Simulation summary

Formula, Case, Functional, Remark, "O 1s binding energy shift without final-state effects, relative to the O average in the defect-free film [eV]", Change in the atom's initial-state O 1s binding energy on introducing the defect [eV]
a-InGaZnO4 (cooling rate 3 K/ps), "O atom (bonded to 2 Ga and 1 Zn; 3.08 Å from the defect) at an O vacancy (charge +2; the missing O was bonded to 1 In, 2 Ga and 1 Zn; nearest metals In at 2.2 Å, Zn at 2.4 Å, Ga at 2.5 Å, Ga at 2.8 Å and In at 3.1 Å)", r²SCAN, "not checked against measurements; a learned potential made the glass; without the cell's charged background, about 0.2 eV higher per unit of positive charge; with the core hole its sign may differ", 0.42, 0.04